We ran r²SCAN ΔSCF on r²SCAN+rVV10 geometries on an O atom (in BHO; bonded to H and B; accepting an H bond from O, donating an H bond to O) of the adsorbed product of the step O-H* + O-B(OH)2* → (O)2B(OH)* + H2O (earlier: BCl3 binds at O-H and loses Cl as HCl, then H2O replaces the grafted group's Cl with OH, releasing HCl (twice)) on a-SiO₂ functionalized with OH at 4.1 groups/nm² (coverage 0.69 × 10¹⁴ cm⁻²) (remark: its lab check passed, but had no case like this; one small patch, and a learned potential made the glass; the surface is metastable, as it has a lower form; the product may have lower forms) and found that its core-level O 1s binding energy (from the vacuum level of the adsorbate-free surface, calibrated to one measured line) is 538.85 eV, its core-level O 1s binding-energy shift (relative to the substrate's own line) is 0.64 eV, its initial-state part of the O 1s shift (relative to the substrate's own line) is 0.01 eV and its final-state (screening) part of the O 1s shift (relative to the substrate's own line) is 0.63 eV. When a surface O atom (bonded to 2 Al; 2.8 Å below the adsorbate-free surface's top heavy atom) beside reacted acetylacetone (enol) (split into C5H7O2 (on Al) and H (on O)) on clean amorphous Al₂O₃ (coverage 0.90 × 10¹⁴ cm⁻²) is calculated with PBEsol ΔSCF on r²SCAN+rVV10 geometries (remark: one small patch, and a learned potential made the glass; other products may be lower), the core-level O 1s binding energy (from the vacuum level of the adsorbate-free surface, calibrated to one measured line) is 536.20 eV and the core-level O 1s binding-energy shift (relative to the substrate's own line) is -0.69 eV. When an O atom (in a molecule with no bond to the surface; bonded to C; one of 6 alike) of intact adsorbed Mo(CO)6 on amorphous InGaZnO4 with 6.9 OH per nm² (coverage 0.86 per nm²) is calculated with HSE06 ΔSCF on r²SCAN+rVV10 geometries (remark: its lab check passed, but had no case like this; one small patch, and a learned potential made the glass; the surface is metastable, as it has a lower form), the core-level O 1s binding energy (from the vacuum level of the adsorbate-free surface, calibrated to one measured line) is 538.74 eV and the core-level O 1s binding-energy shift (relative to the substrate's own line) is 4.21 eV. When an O atom (bonded to C, and to Ru of the surface; one of 3 alike) of intact adsorbed Co(CO)3(NO) on Ru(0001), with a quarter layer of O in hcp hollows (2×2) (coverage 0.99 per nm²) is calculated with PBEsol ΔSCF on r²SCAN+rVV10 geometries (remark: its lab check passed, but had no case like this), the core-level O 1s binding energy (from the Fermi level, calibrated to one measured line) is 531.13 eV. When an O atom (in C6H14O3V; bonded to C and V; one of 2 alike) of the adsorbed product of the step Si-H* + VO(OiPr)3 → Si-VO(OiPr)2* + iPrOH on Si(100)-(2×1), with one H on each dimer atom (coverage 0.85 per nm²) is calculated with HSE06 ΔSCF on r²SCAN+rVV10 geometries (remark: its lab check passed, but had no case like this; the product may have lower forms; less sure, as electrons probably drifted into a level that the hole pulls down), the core-level O 1s binding energy (from the vacuum level of the adsorbate-free surface, calibrated to one measured line) is 536.14 eV. We ran HSE06 ΔSCF on r²SCAN+rVV10 geometries on a surface O atom (bonded to 3 Zn, and to B of the adsorbate; 1.5 Å below the adsorbate-free surface's top heavy atom) beside the adsorbed product of the step O-H* + BCl3 → O-BCl2* + HCl on hydroxylated wurtzite ZnO(10-10), with 3.0 terminal OH, 3.0 bridging OH and 3.0 H2O per nm² (coverage 0.75 per nm²) (remark: its lab check passed, but had no case like this; the product may have lower forms) and found that its core-level O 1s binding energy (from the vacuum level of the adsorbate-free surface, calibrated to one measured line) is 536.29 eV and its core-level O 1s binding-energy shift (relative to the substrate's own line) is 1.34 eV. When an O atom (bonded to 1 Hf at 1.97 Å and 2 Mo at 1.98 to 2.08 Å; 3.0 Å from the defect's centre; 1.3 Å outside the electrode's outer plane) at interstitial O (3.8 Å into the monoclinic HfO2(010) from the electrode's outer plane) in a stack of Mo(110)/m-HfO₂(010)/Mo(110) (+5.6 O/nm²) is calculated with LAK ΔSCF on r²SCAN geometries (remark: atoms' shifts narrowly missed their lab check; one small model of the interface; includes a wider rearrangement of the stack; atoms move off their sites; the oxide's binding energies are probably too high), the core-level O 1s binding energy (from the Fermi level, calibrated to one measured line) is 530.33 eV. We ran PBEsol ΔSCF on r²SCAN+rVV10 geometries on a surface O atom (bonded to 2 In, and to Si of the adsorbate; level with the adsorbate-free surface's top heavy atom) beside the adsorbed product of the step O-H* + SiH(NMe2)3 → O-SiH(NMe2)2* + HNMe2 on hydroxylated cubic bixbyite In₂O₃(111) (3.4 bridging OH/nm²) (coverage 0.56 × 10¹⁴ cm⁻²) (remark: its lab check passed, but had no case like this; the product may have lower forms) and found that its core-level O 1s binding energy (from the vacuum level of the adsorbate-free surface, calibrated to one measured line) is 534.98 eV and its core-level O 1s binding-energy shift (relative to the substrate's own line) is 0.92 eV. We ran PBEsol ΔSCF on r²SCAN+rVV10 geometries on a surface O atom (bonded to 3 Zr, and to Al of the adsorbate; 0.9 Å below the adsorbate-free surface's top heavy atom) beside the adsorbed product of the step O-H* + AlMe2Cl → O-AlMeCl* + CH4 on hydroxylated (-111) surface of monoclinic ZrO₂ with 4.5 bridging OH groups per nm² (coverage 0.75 × 10¹⁴ cm⁻²) (remark: its lab check passed, but had no case like this; the product may have lower forms) and found that its core-level O 1s binding energy (from the vacuum level of the adsorbate-free surface, calibrated to one measured line) is 535.05 eV and its core-level O 1s binding-energy shift (relative to the substrate's own line) is 0.22 eV. We ran r²SCAN ΔSCF on r²SCAN+rVV10 geometries on an O atom (in C5H7O2; bonded to C, and to Si of the surface; one of 2 alike) of reacted acetylacetone (enol) (split into C5H7O2 (on Si) and H (on N)) on clean β-Si₃N₄(10-10) slab (coverage 0.76 × 10¹⁴ cm⁻²) (remark: its lab check passed, but had no case like this; other products may be lower; less sure, as electrons probably drifted into a level that the hole pulls down) and found that its core-level O 1s binding energy (from the vacuum level of the adsorbate-free surface, calibrated to one measured line) is 539.08 eV. When a surface O atom (bonded to Ir, and to Ti of the adsorbate; 0.8 Å above the adsorbate-free surface's top heavy atom) beside reacted TiI4 (split into I3Ti (on Ir and O) and I (on Ir)) on Ir(111), with a quarter layer of O in fcc hollows (2×2) (coverage 0.98 per nm²) is calculated with RPBE ΔSCF on r²SCAN+rVV10 geometries (remark: its lab check passed, but had no case like this; other products may be lower), the core-level O 1s binding energy (from the Fermi level, calibrated to one measured line) is 529.61 eV. When a surface O atom (bonded to Hf, and to Si of the adsorbate; accepting an H bond from O; 0.1 Å above the adsorbate-free surface's top heavy atom) beside reacted SiMe2Cl2 (split into C2H6ClSi (on Hf and O) and Cl (on Hf)) on HfO₂(-111) (monoclinic, hydroxylated, 2.3 terminal OH nm⁻² + 2.3 bridging OH nm⁻²) (coverage 0.76 × 10¹⁴ cm⁻²) is calculated with PBEsol ΔSCF on r²SCAN+rVV10 geometries (remark: its lab check passed, but had no case like this; other products may be lower), the core-level O 1s binding energy (from the vacuum level of the adsorbate-free surface, calibrated to one measured line) is 535.89 eV and the core-level O 1s binding-energy shift (relative to the substrate's own line) is 0.54 eV. When an O atom (bonded to H and C, and to Al of the surface) of intact adsorbed hexafluoroacetylacetone (enol) on clean Al(111) (coverage 0.91 × 10¹⁴ cm⁻²) is calculated with PBEsol ΔSCF on r²SCAN+rVV10 geometries (remark: its lab check passed, but had no case like this), the core-level O 1s binding energy (from the Fermi level, calibrated to one measured line) is 533.85 eV. We ran PBEsol ΔSCF on r²SCAN+rVV10 geometries on an O atom (in C6H5CoO; bonded to C, and to Ti of the surface) of the adsorbed product of the step CoCp(CO)2 → Co(C5H5)(CO)* + CO* on TiN(100) (clean surface) (coverage 0.86 × 10¹⁴ cm⁻²) (remark: its lab check passed, but had no case like this; the product may have lower forms) and found that its core-level O 1s binding energy (from the Fermi level, calibrated to one measured line) is 532.25 eV. We ran RPBE ΔSCF on r²SCAN+rVV10 geometries on an O atom (bonded to H and C, and to 2 Ta of the surface) of intact adsorbed HCOOH on clean Ta(110) (coverage 0.81 × 10¹⁴ cm⁻²) and found that its core-level O 1s binding energy (from the Fermi level, calibrated to one measured line) is 534.12 eV. We ran r²SCAN ΔSCF on r²SCAN+rVV10 geometries on a surface O atom (bonded to 2 H and Ge; donating an H bond to Br, donating an H bond to O; level with the adsorbate-free surface's top heavy atom) beside reacted HBr (split into Br (with no bond to the surface) and H (on O)) on Ge(100)-(2×1), with one OH and one H on each dimer, and every OH on the same side of the row (coverage 0.78 per nm²) (remark: its lab check passed, but had no case like this; other products may be lower) and found that its core-level O 1s binding energy (from the vacuum level of the adsorbate-free surface, calibrated to one measured line) is 538.07 eV. When a surface O atom (bonded to 2 Sn, and to Ga of the adsorbate; 0.7 Å below the adsorbate-free surface's top heavy atom) beside the adsorbed product of the step O-GaMe2* + H2O → O-GaMe(OH)* + CH4 (earlier: GaMe3 binds at O-H and loses Me as CH4) on hydroxylated rutile SnO₂(110) with 4.7 terminal and 4.7 bridging OH per nm² (coverage 0.78 × 10¹⁴ cm⁻²) is calculated with HSE06 ΔSCF on r²SCAN+rVV10 geometries (remark: its lab check passed, but had no case like this; the product may have lower forms), the core-level O 1s binding energy (from the vacuum level of the adsorbate-free surface, calibrated to one measured line) is 536.21 eV and the core-level O 1s binding-energy shift (relative to the substrate's own line) is 0.18 eV. We ran PBEsol ΔSCF on r²SCAN+rVV10 geometries on an O atom (bonded to H and C, and to La of the surface; donating an H bond to O) of intact adsorbed MeOH on bare hexagonal La₂O₃(0001) surface (coverage 0.83 × 10¹⁴ cm⁻²) (remark: its lab check passed, but had no case like this; at best metastable, as a reacted form is lower; a little less sure, as it converged slowly) and found that its core-level O 1s binding energy (from the vacuum level of the adsorbate-free surface, calibrated to one measured line) is 537.10 eV. When an O atom (in C2H3O2; bonded to C; accepting 2 H bonds from O) of the adsorbed product of the step OH* + AcOH → OAc* + H2O on hydroxylated (001) surface of anatase TiO₂ with 4.7 terminal OH groups per nm² (coverage 0.78 × 10¹⁴ cm⁻²) is calculated with r²SCAN ΔSCF on r²SCAN+rVV10 geometries (remark: the real surface's full reconstruction is left out; the product may have lower forms), the core-level O 1s binding energy (from the vacuum level of the adsorbate-free surface, calibrated to one measured line) is 537.33 eV, the core-level O 1s binding-energy shift (relative to the substrate's own line) is 1.67 eV, the initial-state part of the O 1s shift (relative to the substrate's own line) is 0.08 eV and the final-state (screening) part of the O 1s shift (relative to the substrate's own line) is 1.59 eV. When an O atom (bonded to 1 Ti at 2.04 Å, 2 Hf at 2.12 to 2.20 Å and 1 La at 2.51 Å; bonded to the added La; 2.1 Å into the amorphous HfO2 from the electrode's outer plane) at La on Hf's site (2.7 Å into the amorphous HfO2 from the electrode's outer plane) in a stack of Ti₃AlC(001)–amorphous HfO₂–Ti₃AlC(001) junction is calculated with PBEsol ΔSCF on r²SCAN geometries (remark: atoms' shifts narrowly missed their lab check; one small model of the interface; the stack's own moments are left out; the oxide's binding energies are probably too high), the core-level O 1s binding energy (from the Fermi level, calibrated to one measured line) is 531.38 eV. When an O atom (bonded to 1 Al at 1.84 Å and 2 Hf at 2.07 to 2.19 Å; bonded to the added Al; 2.2 Å into the monoclinic HfO2(010) from the electrode's outer plane) at Al on Ti's site (0.4 Å outside the electrode's outer plane) in a stack of TiN(001)–monoclinic HfO₂(010)–TiN(001) sandwich structure is calculated with PBEsol ΔSCF on r²SCAN geometries (remark: atoms' shifts narrowly missed their lab check; one small model of the interface; the stack has a lower, rebuilt form; the oxide's binding energies are probably too high), the core-level O 1s binding energy (from the Fermi level, calibrated to one measured line) is 530.72 eV. We ran HSE06 ΔSCF on r²SCAN+rVV10 geometries on a surface O atom (bonded to 2 Ga, and to C of the adsorbate; 0.1 Å above the adsorbate-free surface's top heavy atom) beside intact adsorbed Mo(CO)6 on clean β-Ga₂O₃(010) slab (coverage 0.73 × 10¹⁴ cm⁻²) (remark: its lab check passed, but had no case like this; the surface is metastable, as it has a lower form) and found that its core-level O 1s binding energy (from the vacuum level of the adsorbate-free surface, calibrated to one measured line) is 538.32 eV and its core-level O 1s binding-energy shift (relative to the substrate's own line) is 2.03 eV. We ran r²SCAN ΔSCF on r²SCAN+rVV10 geometries on a surface O atom (bonded to 2 Ta, and to Hf of the adsorbate; 1.9 Å below the adsorbate-free surface's top heavy atom; one of 2 alike) beside the adsorbed product of the step O-Hf(C5H5)(NMe2)2* + H2O → O-Hf(C5H5)(NMe2)(OH)* + HNMe2 (earlier: HfCp(NMe2)3 binds at O-H and loses NMe2 as HNMe2) on a-Ta₂O₅ functionalized with OH at 4.7 groups/nm² (coverage 0.79 × 10¹⁴ cm⁻²) (remark: its lab check passed, but had no case like this; one small patch, and a learned potential made the glass; the surface is metastable, as it has a lower form; the product may have lower forms) and found that its core-level O 1s binding energy (from the vacuum level of the adsorbate-free surface, calibrated to one measured line) is 535.37 eV, its core-level O 1s binding-energy shift (relative to the substrate's own line) is 0.13 eV, its initial-state part of the O 1s shift (relative to the substrate's own line) is 0.02 eV and its final-state (screening) part of the O 1s shift (relative to the substrate's own line) is 0.11 eV. We ran HSE06 ΔSCF on r²SCAN+rVV10 geometries on a surface O atom (bonded to Ga, and to Si of the adsorbate; 0.1 Å below the adsorbate-free surface's top heavy atom) beside the adsorbed product of the step O-H* + SiH3(NiPr2) → O-SiH3* + HNiPr2 on (OH + H)/GaAs(110) (one Ga-OH bond per top Ga, one As-H bond per top As) (coverage 0.74 × 10¹⁴ cm⁻²) (remark: its lab check passed, but had no case like this; the surface is metastable, as it has a lower form; the product may have lower forms) and found that its core-level O 1s binding energy (from the vacuum level of the adsorbate-free surface, calibrated to one measured line) is 535.35 eV.